When intermetallic ScGa (Cmcm, orthorhombic) is calculated with r2SCAN, the slope of ln(magnetic moment) vs. ln(volume) is 0.36 and the bulk modulus is 82.4 GPa.
When La$_5$Co$_2$Te (lanthanum cobalt telluride) (I4/mcm, tetragonal) is calculated with r2SCAN, the slope of ln(magnetic moment) vs. ln(volume) is 4.30 and the bulk modulus is 42.7 GPa.
We ran r2SCAN on Sc3ZnC2 (P63/mmc) and found that its slope of ln(magnetic moment) vs. ln(volume) is 5.63 and its bulk modulus is 74.1 GPa.
When SrNiS$_2$ (strontium nickel sulfide) (P4/nmm, tetragonal) is calculated with r2SCAN, the slope of ln(magnetic moment) vs. ln(volume) is 4.18 and the bulk modulus is 57.9 GPa.